DFT results

Task: estimate the r2SCAN result for F occupying the oxygen site in a-InGaZnO₄ cooled from the melt at 3 K/ps (charge +1, as a fluoride ion, with F bonded to Ga at 1.93 Å, Zn at 2.10 Å, In at 2.26 Å) (remark: a learned potential made the glass).
Answer: largest harmonic vibrational wavenumber with only the defect atoms free to move 385 cm-1 and q_Bader of that F -0.79 e